[r2SCAN + SOC] Ti6FeTe2 (P-62m, hexagonal): orbital moments (spins along c, Fe) = 0.036 μB, orbital moments (spins along a, Fe) = 0.033 μB
[r2SCAN meta-GGA] Ba2ScRhO6 (Fm-3m, cubic): spin wave stiffness = 383 meV Å², exchange stiffness = 2.3 pJ/m
[r2SCAN with HSE06 band edges] BaIn2O4 (P21/c), Ba on In's site, site 4e at 0.44 0.25 0.45, in the growth that favours it most: formation energy with Fermi level in mid gap = 1.61 eV
[r2SCAN meta-GGA] Mn5Pd4Pt (Pmmm, orthorhombic): field gradient Vzz (Pt) = 11.5 ×10²¹ V/m², field gradient's asymmetry (Pt) = 0.35
[HSE06 hybrid DFT] ordered GeTe0.5Se0.5 (R3m, rhombohedral), antisite Se on the Te sublattice (Se_Te): transition level above valence band (0/-2) = 0.29 eV, transition level below conduction band (0/-2) = 0.17 eV
[r2SCAN meta-GGA] Mg17IrAl11 (Cm, monoclinic): field gradient Vzz (Ir) = -3.67 ×10²¹ V/m², field gradient's asymmetry (Ir) = 0.05, quadrupole coupling size (Ir) = 72.3 MHz, highest NQR line (Ir) = 36.2 MHz
[r2SCAN meta-GGA] Ca4GeP (P4/mmm, tetragonal): plasma frequency = 2.03 eV, rms Fermi velocity = 3.34 ×10⁵ m/s, resistivity times mean free path = 43.9 ×10⁻¹⁶ Ω m², lowest plasma frequency = 1.65 eV, highest plasma frequency = 2.64 eV, resistivity times mean free path along best axis = 27.7 ×10⁻¹⁶ Ω m²
[r2SCAN + SOC] Ni2Pt9Ag (P4/mmm, tetragonal): magnetic anisotropy constant = -0.54 MJ/m³, magnetic anisotropy energy = -0.30 meV per magnetic atom
[r2SCAN + SOC] InGaAlSb3 (Imm2, orthorhombic), holes in the valence band (remark: The undoped crystal's own electrons and holes change the coefficient by 10 μV/K or more up to 10¹⁸ per cm³ at 600 K and up to 10¹⁹ at 900 K, and the second set's often at heavier doping and lower temperature too. Those values, of which some even have their sign reversed, hang on the gap, and on giving electrons and holes the same relaxation time. r2SCAN usually makes a gap too narrow. HSE06 gives these bands a gap of 0.72 eV): Seebeck coefficient at 600 K (doping 1e+21 per cm³) = 51 μV/K
[r2SCAN + SOC] Ca2Co3As4 (P-4m2, tetragonal): magnetic anisotropy constant = 0.080 MJ/m³, magnetic anisotropy energy = 0.026 meV per magnetic atom
[r2SCAN meta-GGA] Th2CH (P3m1, trigonal): plasma frequency = 3.01 eV, rms Fermi velocity = 4.11 ×10⁵ m/s, resistivity times mean free path = 23.5 ×10⁻¹⁶ Ω m², lowest plasma frequency = 2.97 eV, highest plasma frequency = 3.10 eV, resistivity times mean free path along best axis = 21.9 ×10⁻¹⁶ Ω m²
[r2SCAN meta-GGA] Sr2IrSnN (P4/mmm, tetragonal): quadrupole coupling size (Ir) = 1095 MHz, highest NQR line (Ir) = 547 MHz
[r2SCAN meta-GGA] Y2AuIn8 (P4/mmm, tetragonal), Mössbauer hyperfine parameters of 197Au: quadrupole splitting (Au) = 0.48 mm/s, field gradient Vzz (Au) = 4.48 ×10²¹ V/m², field gradient's asymmetry (Au) = 0.00
[r2SCAN + SOC] CoSbS (Pbca), electrons (remark: The undoped crystal's own electrons and holes change the coefficient by 10 μV/K or more up to 10¹⁹ per cm³ at 600 K and up to 10²⁰ at 900 K, and the second set's often at heavier doping and lower temperature too. Those values hang on the gap, and on giving electrons and holes the same relaxation time. r2SCAN usually makes a gap too narrow): Seebeck coefficient at 900 K (doping 1e+18 per cm³) = -76 μV/K
[a learned potential] amorphous germanium-antimony-tellurium-selenium (6 at.% Ge, 23 at.% Sb, 22.7 at.% Te and 48.3 at.% Se): mean coordination = 2.496
[r2SCAN + SOC] CrSnSe3 (R-3, rhombohedral): orbital moments (spins along c, Cr) = -0.005 μB, orbital moments (spins along c, Se) = 0.007 μB, orbital moments (spins along a, Cr) = -0.006 μB, orbital moments (spins along a, Se) = 0.006 μB
[r2SCAN + SOC] Ti3Te (Pm-3m): magnetic anisotropy constant = -0.10 MJ/m³, magnetic anisotropy energy = -0.015 meV per magnetic atom
[HSE06 hybrid DFT] a-SnO2, Sn-site Mn (Mn_Sn) (remark: this method missed its lab check; a learned potential made the glass; only 2 of 6 sites gave a value): standard deviation over sites of the vertical level above valence band (charge 0 to +1) = 0.07 eV
[r2SCAN+U] Bi2MnSnO6 (R3, rhombohedral): rms displacement along one axis at 298 K (Bi) = 0.088 Å, rms displacement along one axis at 298 K (Mn) = 0.088 Å, rms displacement along one axis at 298 K (Sn) = 0.073 Å, rms displacement along one axis at 298 K (O) = 0.096 Å
[r2SCAN + SOC] Hf2MoCo3 (P6_3/mmc, hexagonal): orbital moments (spins along [120], Hf) = -0.012 μB, orbital moments (spins along c, Hf) = -0.008 μB, orbital moments (spins along c, Mo) = -0.005 μB, orbital moments (spins along c, Co) = 0.085 μB
[r2SCAN meta-GGA] K2ScSi4O10F (I4/m, tetragonal), absolute temperature 300 K: median free path (heat carriers) = 2.9 nm, median lifetime (heat carriers) = 1.8 ps
[r2SCAN meta-GGA] a-Ti-Ta-Bi-O (cation ratio Ti:Ta:Bi = 56:25:19) (remark: a learned potential made the glass): static dielectric constant = 25.877
[r2SCAN meta-GGA] Sc8RuIr2 (C2/m, monoclinic): quadrupole coupling size (Ir) = 451 MHz, highest NQR line (Ir) = 250 MHz
[r2SCAN+rVV10] 1T-NbSe2 (P-3m1): daylight through a 10 nm film = 58 %